CsTl4I5 [Immm] by PET-OMat-S (machine-learned potential) -> E_form -0.96 eV atom⁻¹
PtPd5Cu6 [C2/m], Ag substituting for Cu (next to 6 Pd and 2 Pt), 1 in 18 by DFT (PBEsol) -> DOS within ~0.4 eV of EF 1.175 states/eV per atom